First-principles data

| formula | case | functional | remark | result |
|---|---|---|---|---|
| unsupported 8-cation-layer (011) slab cleaved from ferroelectric o-HfO₂ (Pca21) | P ∥ c, 1 HCl(ads) per face, 37 Å² cell | LDA on r2SCAN+rVV10 geometries | not checked against measurements; includes the effect of the field from its faces' net charge; it may have no barrier to the lower form; rough, as the bare film leaves this phase; only metastable | energy change from the bare film (per HCl taken up, negative if favorable) -1.682 eV |
| unsupported 6-cation-layer (001) slab cleaved from ferroelectric o-ZrO₂ (Pca21) | bulk polarization along c, both surfaces with 1 HF adsorbed apiece per 27 Å² cell, surface polarity assigned as cleaved | one-shot HSE06 on r2SCAN+rVV10 orbitals and geometries | not checked against measurements; the film left that phase as it relaxed, and what it became depends on the search; rough, as the bare film leaves this phase | energy change from the bare film (per HF taken up, negative if favorable) -2.459 eV |
| unsupported 8-cation-layer (101) slab cleaved from ferroelectric o-Hf₀.₅Zr₀.₅O₂ (Pca21) | polar axis c, Hf and Zr in alternate planes, at -1.5% biaxial strain, with 1 × (OH⁻ added on the positive face and H⁺ added on the negative face) per 36 Å² cell | PBEsol on r2SCAN+rVV10 geometries | not checked against measurements; rough, as the bare film leaves this phase | energy change from the bare film (per pair of charges put on the faces, taking up H2O, negative if favorable) -3.083 eV |